Computed values

| formula | symmetry | system | functional | remark | dipolar hyperfine constant T for ⁴⁷Ti (A∥ = a_iso + 2T) [MHz] |
|---|---|---|---|---|---|
| rutile TiO2 | - | fluorine incorporated on the oxygen sublattice complexed with aluminum incorporated on the titanium sublattice, charge -1, spin 1/2, about C1 symmetry, nucleus: Ti with 6 O at 1.98 to 2.04 Å, with the most spin | HSE | hardly checked against measurements for such a metal; the orbital term is left out, and may be large | 13.6 |
| monoclinic HfO2 | P21/c | titanium incorporated on the hafnium sublattice complexed with sulfur incorporated on the oxygen sublattice, charge -1, spin 1/2, on the O site with 3 Hf at a mean 2.08 Å, about C1 symmetry, nucleus: Ti with 5 O at 1.91 to 2.20 Å and 1 S at 2.31 Å, part of the defect and with the most spin | DD-PBE0 on HSE06 geometries | transition-metal guests' couplings missed their lab check; the orbital term is left out, and may be large | 16.6 |